Compound & Case & Theory & Remark & Result \\
\hline
the gas-phase reaction LaCl3(OH2) → LaCl3 + H2O & - & a collision-limit estimate on ωB97M(2)//PBE0-D3(BJ) & not checked against measurements & maximum possible log10 k∞ at 200 °C, k∞ in s⁻¹ 6.0; maximum possible log10 k∞ at 300 °C, k∞ in s⁻¹ 7.9; maximum possible log10 k∞ at 400 °C, k∞ in s⁻¹ 9.2 \\
gas-phase reaction GaMe2(OH) → GaMe2 + OH & - & a collision-limit estimate on ωB97M-V//PBE0-D3(BJ) & not checked against measurements & maximum possible log10 k∞ at 200 °C, k∞ in s⁻¹ -32.3; maximum possible log10 k∞ at 300 °C, k∞ in s⁻¹ -23.6; maximum possible log10 k∞ at 400 °C, k∞ in s⁻¹ -17.5 \\
gas-phase reaction [AlMe2(vinyl)]2 → 2 AlMe2(vinyl) & - & a collision-limit estimate on r2SCAN-D4//PBE0-D3(BJ) & not checked against measurements & maximum possible log10 k∞ at 200 °C, k∞ in s⁻¹ 6.6; maximum possible log10 k∞ at 300 °C, k∞ in s⁻¹ 8.9; maximum possible log10 k∞ at 400 °C, k∞ in s⁻¹ 10.5 \\
gas-phase reaction Zr(NMe2)2(OiPr)2 → Zr(NMe2)(OiPr)2 + NMe2 & - & a collision-limit estimate on ωB97M(2)//PBE0-D3(BJ) & not checked against measurements & maximum possible log10 k∞ at 200 °C, k∞ in s⁻¹ -19.9; maximum possible log10 k∞ at 300 °C, k∞ in s⁻¹ -12.9; maximum possible log10 k∞ at 400 °C, k∞ in s⁻¹ -8.1 \\
gas-phase reaction WO(OMe)4 → WO(OMe)3 + OMe & - & a collision-limit estimate on CCSD(T)//PBE0-D3(BJ) & not checked against measurements & maximum possible log10 k∞ at 200 °C, k∞ in s⁻¹ -21.7; maximum possible log10 k∞ at 300 °C, k∞ in s⁻¹ -14.5; maximum possible log10 k∞ at 400 °C, k∞ in s⁻¹ -9.5 \\
the gas-phase reaction PH2(OSiMe3) → PH2 + OSiMe3 & - & a collision-limit estimate on PBE0-D3(BJ) & not checked against measurements & maximum possible log10 k∞ at 200 °C, k∞ in s⁻¹ -22.3; maximum possible log10 k∞ at 300 °C, k∞ in s⁻¹ -15.2; maximum possible log10 k∞ at 400 °C, k∞ in s⁻¹ -10.2 \\
gas-phase reaction SnCl2(AsH3) → SnCl2 + AsH3 & - & a collision-limit estimate on r2SCAN-D4//PBE0-D3(BJ) & not checked against measurements; at the collision or kT/h limit & maximum possible log10 k∞ at 300 °C, k∞ in s⁻¹ 13.1 \\
gas-phase reaction [InMe2(SMe)]2 → 2 InMe2(SMe) & - & a collision-limit estimate on ωB97M(2)//PBE0-D3(BJ) & not checked against measurements & maximum possible log10 k∞ at 200 °C, k∞ in s⁻¹ 2.6; maximum possible log10 k∞ at 300 °C, k∞ in s⁻¹ 5.6; maximum possible log10 k∞ at 400 °C, k∞ in s⁻¹ 7.6 \\
the gas-phase reaction [TaBr5]2 → 2 TaBr5 & - & a collision-limit estimate on PBE0-D3(BJ) & not checked against measurements; at the collision or kT/h limit & maximum possible log10 k∞ at 200 °C, k∞ in s⁻¹ 13.0; maximum possible log10 k∞ at 300 °C, k∞ in s⁻¹ 13.1 \\
gas-phase reaction Ca(EtCp)2 → Ca(EtCp) + EtCp & - & a collision-limit estimate on PBE0-D3(BJ) & not checked against measurements & maximum possible log10 k∞ at 200 °C, k∞ in s⁻¹ -21.2; maximum possible log10 k∞ at 300 °C, k∞ in s⁻¹ -13.9; maximum possible log10 k∞ at 400 °C, k∞ in s⁻¹ -8.8 \\
the gas-phase reaction SnH3(vinyl) → SnH3 + vinyl & - & a collision-limit estimate on r2SCAN-D4//PBE0-D3(BJ) & not checked against measurements & maximum possible log10 k∞ at 200 °C, k∞ in s⁻¹ -13.4; maximum possible log10 k∞ at 300 °C, k∞ in s⁻¹ -7.9; maximum possible log10 k∞ at 400 °C, k∞ in s⁻¹ -4.1 \\
gas-phase reaction NbF4(NHMe) → NbF4 + NHMe & - & a collision-limit estimate on ωB97M(2)//PBE0-D3(BJ) & not checked against measurements & maximum possible log10 k∞ at 200 °C, k∞ in s⁻¹ -17.3; maximum possible log10 k∞ at 300 °C, k∞ in s⁻¹ -10.9; maximum possible log10 k∞ at 400 °C, k∞ in s⁻¹ -6.5 \\
the gas-phase reaction BCl2(iPr-amd) → BCl2 + iPr-amd & iPr-amd: N,N'-diisopropylacetamidinato & a collision-limit estimate on PBE0-D3(BJ) & not checked against measurements & maximum possible log10 k∞ at 200 °C, k∞ in s⁻¹ -36.5; maximum possible log10 k∞ at 300 °C, k∞ in s⁻¹ -26.5; maximum possible log10 k∞ at 400 °C, k∞ in s⁻¹ -19.5 \\
gas-phase reaction SiH3(NC4H8) → SiH3 + NC4H8 & NC4H8: pyrrolidino & a collision-limit estimate on r2SCAN-D4//PBE0-D3(BJ) & not checked against measurements & maximum possible log10 k∞ at 200 °C, k∞ in s⁻¹ -18.0; maximum possible log10 k∞ at 300 °C, k∞ in s⁻¹ -11.5; maximum possible log10 k∞ at 400 °C, k∞ in s⁻¹ -7.0 \\
gas-phase reaction Ga(NEt2) → Ga + NEt2 & - & a collision-limit estimate on r2SCAN-D4//PBE0-D3(BJ) & not checked against measurements & maximum possible log10 k∞ at 200 °C, k∞ in s⁻¹ -14.9; maximum possible log10 k∞ at 300 °C, k∞ in s⁻¹ -9.4; maximum possible log10 k∞ at 400 °C, k∞ in s⁻¹ -5.5 \\
gas-phase reaction Hf(OMe)4(OMe2) → Hf(OMe)4 + Me2O & - & a collision-limit estimate on PBE0-D3(BJ) & not checked against measurements; at the collision or kT/h limit & maximum possible log10 k∞ at 200 °C, k∞ in s⁻¹ 13.0; maximum possible log10 k∞ at 300 °C, k∞ in s⁻¹ 13.1 \\